First-principles data

HISS gives an O vacancy near the interface of amorphous Al2O3 on amorphous InGaZnO4 (0.2 Å into the amorphous InGaZnO4 from interface 1, at a site bonded to 1 Al + 1 Ga + 1 Zn) (remark: one site in one model; the glass itself may hold the carrier; a lower structure may be missing; the same calculation in HSE06 missed its lab check) a thermodynamic charge-state transition energy (+2/0) measured from the valence band top of amorphous InGaZnO₄ of 3.33 eV.

HISS gives an O vacancy with added NH near the interface of amorphous SiO2 on amorphous InGaZnO4 (model 2) (1.2 Å into the amorphous InGaZnO4 from interface 1) (remark: one site in one model; the same calculation in HSE06 missed its lab check) a thermodynamic charge-state transition energy (+1/0) measured from the valence band top of amorphous InGaZnO₄ of 1.05 eV.